Simulation summary

Task: estimate the rev-vdW-DF2 result for Hf2Ge in I4/mcm.
Answer: atomic volume 19.3 A^3/atom